According to HSE06 (relaxed in HSE06), F on O's site in amorphous In-Ga-Zn oxide (In:Ga:Zn = 1:3:2) (mean over sites, Fermi level at the conduction band minimum, against ½F2 and ½O2) (remark: a learned potential made the glass; not checked against measurements) has a ΔEf (charge +1) of -0.25 eV.
At the r2SCAN+rVV10//rev-vdW-DF2 level, Al(CH3)F on Rh(100) (remark: the same calculation in rev-vdW-DF2 missed its lab check) shows a formation energy (reference phases: Al(s), CH4(g), HF(g), H2(g)) of -3.01 eV.
At the optB88-vdW//rev-vdW-DF2 level, TiBr/Al3Ti(110) (Al termination, Al(CH3) precoverage 5.7 nm⁻²) (surface cell area 1.4 nm²) (remark: the same calculation in rev-vdW-DF2 missed its lab check on clean surfaces; the layer rearranges into a lower form than its reference; the search may have missed a lower arrangement of the layer) shows a formation energy with Ti(s), HBr(g) and H2(g) as reference states of -2.39 eV.
At the HISS level, aluminum substituting for gallium near the interface of amorphous HfO2 on amorphous InGa3Zn2O8 (0.6 Å into the amorphous InGa3Zn2O8 from interface 2, at a site bonded to 4 O, Fermi level at the VBM of amorphous InGa3Zn2O8, against fcc Al and α-Ga) (remark: one site in one model; a hybrid's energy for a metal is a doubtful reference; not checked against measurements) shows a ΔEf, charge state 0 of -2.88 eV.
According to HISS, H_i near the interfaces of ZrO2 with a SiO2 interlayer on Si(001) (2.7 Å into the amorphous SiO2 from interface 3, the second interface of SiO2 with ZrO2, bonded to 1 O at charge +1, bonded to 1 Si at charge -1, Fermi level at the VBM of Si, against H2 molecules) (remark: one site in one model; not converged with the cell's size; not checked against measurements) has a ΔEf, charge state -1 of 0.90 eV.
According to DFT-r2SCAN, interstitial O near the interface of Al2O3 on GaN(0001) (2.9 Å into the amorphous Al2O3 from interface 2, the N face, (000-1), of GaN against Al2O3, bonded to 2 Al + 1 O at charge 0, bonded to 4 Al at charge -2, Fermi level at the VBM of GaN, against O2 molecules) (remark: one site in one model; its depth differs with its charge; not checked against measurements) has a ΔEf, charge state -1 of 1.30 eV and a ΔEf, charge state -2 of 1.55 eV.
At the HISS level, Ga on Al's site near the interface of Al2O3 on cation-terminated In0.5Ga0.5As(001) (3.3 Å into the amorphous Al2O3 from interface 2, the lower cation-terminated (001) face of In0.5Ga0.5As against Al2O3, at a site bonded to 5 O, Fermi level at the VBM of In0.5Ga0.5As, against α-Ga and fcc Al) (remark: one site in one model; includes a wider rearrangement of the stack; a hybrid's energy for a metal is a doubtful reference; not checked against measurements) shows a ΔEf, charge state 0 of 2.47 eV.
At the r2SCAN+rVV10//rev-vdW-DF2 level, NH2NH adsorbed on Ir(111) precovered with 7.8 CO per nm² (1.03 nm² cell) (remark: the same calculation in rev-vdW-DF2 missed its lab check on clean surfaces; the layer rearranges into a higher form than its reference, and a lower one may exist) shows a ΔE_form (ref. NH3(g) and H2(g)) of 0.67 eV and a shift in adsorption energy vs. the clean surface (positive if weaker) of 0.40 eV.